DFT results

Calculations on hole transport in orthorhombic CaYCuS₃ in Cmcm, no. 63 with HSE06 + SOC yield a largest ratio of power factor to scattering time at 300 K with a thermopower of at least 100 μV/K in magnitude of 7.6 ×10¹⁰ W/(m K² s).